crystal & symmetry & functional & result \\
\hline
Cu$_{2}$ZnSnSe$_{3}$Te & Cm, No. 8 & LDA & computed band gap 0.00 eV \\
K$_{2}$Ca$_{2}$AsP & P$\bar{4}$m2, No. 115 & r²SCAN & formation energy -0.83 eV per atom \\
Y4S4TeSe & C2/m & r²SCANh+SOC & volume 29.0 Å³ per atom \\
RbNaIn$_{2}$Br$_{4}$ & P2/m, No. 10 & PBEsol & transverse speed of sound in a polycrystal 1.328 km/s; elastic Debye temperature 136.7 K \\